Simulation summary

- InAlP2 (P-4m2) with Sn on 6.25% of the Al sites (6.8×10²⁰ cm⁻³), ordered alloy, periodic array of neutral dopants, at the undoped r2SCAN lattice, no spin-orbit coupling: LAK on r²SCAN geometries (remark: not checked against measurements) Sn contribution to the conduction band minimum 3.7 %, conduction band edge spin splitting (minority minus majority) 0.016 eV